Simulation summary

Q: What does r2SCAN give for Fe4TaV (F-43m, #216)?
A: The formation energy is 0.0 eV/atom.

Q: What does r2SCAN give for AsCsRb2 (Fm-3m, #225)?
A: The volume is 39 Å³/atom.

Q: What does r2SCAN give for As2GeSr5 (Pnma, #62)?
A: The density is 4.16 g/cm³, the energy above competing phases is 23 meV/atom and the cohesive energy is 3.39 eV/atom.

Q: What does r2SCAN give for B2C5LiN (Imm2, #44)?
A: The bulk modulus is 132 GPa.

Task: estimate the r2SCAN result for O5Sc2W (C2/m, #12).
Answer: volume 12 Å³/atom

Task: estimate the r2SCAN+rVV10 result for AuFeSe2 (Ibam, #72).
Answer: volume 23 Å³/atom

Task: estimate the r2SCAN+rVV10 result for Bi2Se (P-3m1, #164).
Answer: net magnetic moment 0.0 μB/atom

Q: What does r2SCAN+rVV10 give for Y5GeSe5 (C2/m)?
A: The bulk modulus is 67 GPa.

Q: What does r2SCAN+rVV10 give for HfPZn (P4/nmm, #129)?
A: The formation energy is -0.8 eV/atom.

Task: estimate the r2SCAN result for Au36Cs35 (Pmm2, #25).
Answer: density 6.89 g/cm³, energy above competing phases 2 meV/atom, cohesive energy 2.43 eV/atom and states at Fermi level 0.02 per eV per atom

Task: estimate the r2SCAN result for O24Ru8Sr7 (P4/mmm, #123) (remark: the magnetic order is undecided).
Answer: largest atomic moment 1.20 μB, magnetisation 0.44 T and size of the spin polarisation at Fermi level 100 %

Q: What does PBEsol give for ThFe (P21/m)?
A: The density is 11.99 g/cm³, the energy above competing phases is 50 meV/atom and the states at Fermi level is 0.99 per eV per atom.

Q: What does r2SCAN give for a (102) slab of Cd2InLiTe4 (I-42m, #121)?
A: The surface energy is 0.3 J/m2.

Q: What does r2SCAN+rVV10 give for Bi3GaSe6 (Pnma, #62)?
A: The volume is 28 Å³/atom.

Task: estimate the r2SCAN result for Mn7Nb2Ta4 (R-3m, #166).
Answer: largest atomic moment 2.84 μB, magnetisation 0.00 T and size of the spin polarisation at Fermi level 0.00 %

Q: What does r2SCAN give for K2MnH4 (Pnma)?
A: The shear modulus is 6 GPa and the Young's modulus is 17 GPa.

Task: estimate the r2SCAN result for KNiO7P2 (P21/c, #14).
Answer: formation energy -2.1 eV/atom

Q: What does r2SCAN+rVV10 give for ErY3Cu4Ge4 (P63mc) (remark: 4f moments left out)?
A: The net magnetic moment is 0.0 μB/atom.

Q: What does r2SCAN give for PdPtY4 (Pmc21, #26)?
A: The density is 7.17 g/cm³, the energy above competing phases is 2 meV/atom, the cohesive energy is 5.19 eV/atom and the states at Fermi level is 0.99 per eV per atom.

Task: estimate the r2SCAN+rVV10 result for Al2MgSe4 (I-4, #82).
Answer: energy to give off solid Se 1.71 eV per Se atom

Task: estimate the r2SCAN result for strontium monoxide (P6222, #180).
Answer: net magnetic moment 0.0 μB/atom

Task: estimate the r2SCAN+U result for FeInO5Pt (Cm, #8).
Answer: calculated least direct gap 1.46 eV

Q: What does r2SCAN+rVV10 give for BiIn2Sb (Cmmm, #65)?
A: The density is 6.08 g/cm³, the energy above competing phases is 80 meV/atom, the cohesive energy is 2.70 eV/atom and the states at Fermi level is 0.00 per eV per atom.

Q: What does r2SCAN+DMFT at 600 K give for LiMg5Ni2O8 (Immm, #71) (double counting: following, bands: r2scan, kelvin: 600)?
A: The magnetic ions' share of the states at the poorer edge of the gap by DMFT, taken as 0 if there is no gap or a wide band sets it is 50 %.